Computed values

Task: estimate the TASK result for interstitial H near the interface of amorphous Al2O3 on amorphous Si3N4 (4.6 Å into the amorphous Al2O3 from interface 1, bonded to 1 O at charge +1, bonded to 1 Al at charge -1) (remark: one site in one model; its depth differs with its charge; the same calculation in HSE06 missed its lab check).
Answer: transition level above valence band of amorphous Si3N4 (+1/-1) 0.52 eV

Task: estimate the r2SCAN result for B_i near the SiO₂/Si₃N₄ interface (1.1 Å into the amorphous Si3N4 from interface 2, bonded to 1 N + 2 O at charge +3, bonded to 1 N + 1 O + 1 Si at charge -1) (remark: one site in one model; includes a wider rearrangement of the stack; not converged with the cell's size; the same calculation in HSE06 missed its lab check).
Answer: transition level above valence band of amorphous Si3N4 (+1/-1) 1.25 eV